Simulation summary

With rMS-RPBEl, we obtain for Mn₂Fe₄SnSi [No. 123] (superlattice with a 1 + 1 repeat) a density of states within about 0.4 eV of the Fermi energy of 0.653 states/eV per atom and a maximum spin magnetic moment on a single atom of 3.235 Bohr magnetons.

Calculations on SrPd₂GaSi [No. 129] with MS-B86bl yield a density of states within about 0.4 eV of the Fermi energy of 0.549 states/eV per atom.